1. dissociation of MoO(acac)* into Mo(acac)* and O* on Mo(111), acac: acetylacetonate: RPBE//rev-vdW-DF2 (remark: this method puts whole depositions too far uphill) ΔE_r (each adsorbed species calculated separately) 0.37 eV